Calculated properties

Compound  Symmetry  System  Theory  Remark  Result  lab value
ordered ZnTe$_{0.2}$Se$_{0.8}$  I-4m2  (100) facet, terminated by Zn$_{5}$TeSe$_{4}$ over Zn$_{5}$TeSe$_{4}$  r²SCAN  -  calculated surface electronic gap 1.58 eV  -
ordered InSb$_{0.75}$As$_{0.25}$  P-43m  Vac$_{\mathrm{Sb}}^{0}$, antimony-rich environment  r2SCAN+rVV10  -  unrelaxed formation energy E$_{f}$ 3.24 eV  -
Ca$_{2}$Ni  Pnma  -  r2SCAN+rVV10  -  atomic volume 28.6 Å^3/atom  -
InMg$_{2}$N$_{4}$P  Pmn2$_{1}$  Vac$_{\mathrm{In}}$  r2SCAN with HSE06 band edges  -  number of unpaired electrons (q = -1) 2; number of unpaired electrons (q = -2) 1; number of unpaired electrons (q = -3) 0.00  -
CN$_{3}$Ti$_{4}$  P2/c  (010) facet, terminated by Ti$_{2}$N$_{2}$ over Ti$_{2}$CN  r²SCAN  -  tensile surface stress τ averaged over in-plane directions 1.3 N/m  -
MgSO4  Pnma  (100) surface, ending in half a plane of Mg over 3 O  r²SCAN  -  calculated surface electronic gap 6.07 eV  -
Ag$_{2}$SiTe$_{4}$Zn  I-4  N$_{\mathrm{Te}}$  HSE  -  ε(0/1-) − E$_{v}$ 0.04 eV; E$_{c}$ − ε(0/1-) 1.51 eV  -
Ir$_{2}$YZr$_{3}$  Pmc2$_{1}$  (001) facet, terminated by half a plane of Zr over Zr and Ir  r²SCAN  -  workfunction 3.16 eV  -
Pb$_{0.257}$Ba$_{0.743}$Se  Fm-3m  random substitutional alloy  r2SCAN+rVV10  -  atomic volume 34.2 Å^3/atom  -
Al$_{2}$BiS$_{4}$  P4/nnc  H$_{\mathrm{i}}$  DD-RSH-CAM  further charges may be stable  ε(1+/1-) − E$_{v}$ 2.60 eV; E$_{c}$ − ε(1+/1-) 1.22 eV  -
calcium thiogallate (CaGa$_{2}$S$_{4}$)  Fddd  Vac$_{\mathrm{Ca}}$, 8b (0.12, 0.12, 0.62)  r2SCAN with HSE06 band edges  further charges may be stable  zero-phonon line (ZPL) for electron capture at q = +2 2.80 eV; Franck–Condon shift for electron capture at charge +2 1.21 eV; mean phonon energy ħω for electron capture at q = +2 24 meV; lower-bound estimate of the Huang–Rhys parameter S for electron trapping in charge state +2 50.4; configuration-coordinate crossing-point barrier for electron capture by the +2 charge state 0.52 eV; emission peak energy for radiative electron capture in charge state +2 1.59 eV  -
TiO2  P42/mnm  Mg migration by the vacancy mechanism, rutile, on Ti's site, paired with a vacancy of Ti, charge -6  r²SCAN  1 of the search's elastic bands or relaxations gave no result, which could hide a lower path; The guest and the vacancy have formal charges of one sign, so they may repel, and be kept together only by the definition  barrier to long-range migration in three dimensions 1.65 eV; energy of the highest saddle point for an impurity jump 1.65 eV  -
4H-zinc sulfide  -  (21-30) facet, terminated by ZnS over Zn$_{2}$S$_{2}$, from the bulk band edges  r²SCAN  -  electron affinity 3.60 eV  ZnS (phase not stated): electron affinity 3.8 eV
Sr2GaSbO6  I4/m  Ho on Sr's site  r2SCAN with HSE06 band edges  4f levels left out  ε(1+/0) − E$_{v}$ 3.22 eV; E$_{c}$ − ε(1+/0) 0.01 eV  -
AgAl$_{2}$CuTe$_{4}$  I-4  -  r2SCAN+rVV10  -  E$_{form}$ -0.39 eV per atom  -
B$_{6}$Ba$_{6}$O$_{18}$SrZr  R-3  Vac$_{\mathrm{B}}$  HSE  -  ε(1-/3-) − E$_{v}$ 2.99 eV; E$_{c}$ − ε(1-/3-) 2.89 eV  -
ordered Mg$_{0.125}$Cd$_{0.875}$Te  F-43m  Vac$_{\mathrm{Te}}$, 16e site at (0.62, 0.62, 0.62), most favorable growth conditions for the defect  r2SCAN+rVV10 with HSE06 band edges  further charges may be stable  defect formation energy of the +2 charge state for E$_{F}$ at the valence band edge 0.10 eV; defect formation energy of the +1 charge state for E$_{F}$ at the valence band edge 1.41 eV; defect formation energy of the 0 charge state for E$_{F}$ at the valence band edge 1.76 eV  -
Cr$_{3}$GaTe$_{8}$Zn$_{2}$  R-3m  (10-11) facet, terminated by half a plane of Cr over Zn  r2SCAN+rVV10  -  tensile surface stress τ averaged over in-plane directions -0.1 N/m  -
beta-gallium(II) sulfide  -  F$_{\mathrm{S}}$  r2SCAN+rVV10 with HSE06 band edges  -  ε(1+/0) − E$_{v}$ 1.21 eV; E$_{c}$ − ε(1+/0) 1.19 eV; ε(0/1-) − E$_{v}$ 1.30 eV; E$_{c}$ − ε(0/1-) 1.10 eV  -
δ-germanium disulfide  -  (112) facet, terminated by 0.5 S (out of 5 S) over Ge, 4.5 S (out of 5 S) and 3 S, from the bulk band edges  r2SCAN+rVV10  -  VBM depth below vacuum 7.01 eV  -
Mg4Nb2O9  P-3c1  (10-11) surface, ending in O (out of 3 O) over Mg (out of Mg2Nb), O (out of 3 O), 2 O (out of 3 O), MgNb (out of Mg2Nb), 2 O (out of 3 O) and Mg2Nb, from the bulk band edges  r²SCAN  -  VBM depth below vacuum 6.97 eV  -
LiNbO3-type magnesium metastannate  -  Li$_{\mathrm{Mg}}$  r2SCAN with HSE06 band edges  further charges may be stable  zero-phonon line (ZPL) for electron capture at q = 0 2.72 eV; Franck–Condon shift for electron capture at charge 0 1.13 eV; mean phonon energy ħω for electron capture at q = 0 54 meV; lower-bound estimate of the Huang–Rhys parameter S for electron trapping in charge state 0 20.8; configuration-coordinate crossing-point barrier for electron capture by the 0 charge state 0.56 eV; emission peak energy for radiative electron capture in charge state 0 1.59 eV  -
Cs2KTiF6  Immm  (101) surface, ending in half a plane of K over Cs, from the bulk band edges  r2SCAN+U  The ionisation energy lies outside the usual range, so it may be wrong  VBM depth below vacuum 1.69 eV  -
ferroelectric orthorhombic hafnium oxide  -  nearest-neighbor Zr$_{\mathrm{Hf}}$–La$_{\mathrm{Hf}}$ pair  r²SCAN  the host may rearrange around La_Hf–Zr_Hf(+1); the host may rearrange around La_Hf(+1)  pairing energy (La$_{\mathrm{Hf}}^{1+}$ + Zr$_{\mathrm{Hf}}^{0}$ -> (La$_{\mathrm{Hf}}$-Zr$_{\mathrm{Hf}}$)$^{1+}$, isolated defects minus complex) -0.02 eV  -
NiSn$_{3}$Sr  I4mm  S at infinite dilution  r²SCAN  it replaces Sn  enthalpy of dissolution per solute atom at saturation 1.89 eV; relaxation volume ΔV$_{rel}$ -2.8 Å³ per solute atom  -
Ni$_{2}$P$_{4}$Sr  Fddd  (001) facet, terminated by Sr over 2 P and, on the other side, terminated by 2 P over Ni  r²SCAN  -  mean surface energy γ 0.92 J/m2; average tensile surface stress (τ$_{11}$ + τ$_{22}$)/2 -1.1 N/m  -
Cu$_{2}$RbS$_{4}$V  Ama2  Va$_{\mathrm{V}}$  HSE  further charges may be stable  ε(1+/0) − E$_{v}$ 0.32 eV; E$_{c}$ − ε(1+/0) 1.83 eV; ε(0/1-) − E$_{v}$ 1.42 eV; E$_{c}$ − ε(0/1-) 0.73 eV  -
FeSi$_{0.233}$Ti$_{0.767}$  Pm-3m  random substitutional alloy  r²SCAN  -  atomic volume 12.1 Å^3/atom  -
indium gallium zinc oxide (ZnInGaO$_{4}$)  R3m  La$_{\mathrm{Ga}}$  r2SCAN with HSE06 band edges  -  ε(1+/0) − E$_{v}$ 0.43 eV; E$_{c}$ − ε(1+/0) 2.58 eV  -
2H-silver indium oxide  -  (10-10) facet, terminated by AgO$_{2}$ over 2 In  r²SCAN  -  outward shift δz of outer Ag atoms with respect to mid-slab -0.14 Å; outward shift δz of outer O atoms with respect to mid-slab -0.03 Å  -
CrFe$_{6}$Ge  P4/mmm  (100) facet, terminated by Fe$_{3}$Ge over CrFe$_{3}$  r²SCAN  -  workfunction 4.64 eV  -
BiGaPt$_{2}$Zr$_{2}$  I-42d  (112) facet, terminated by GaBi over Pt  r²SCAN  -  workfunction 4.81 eV  -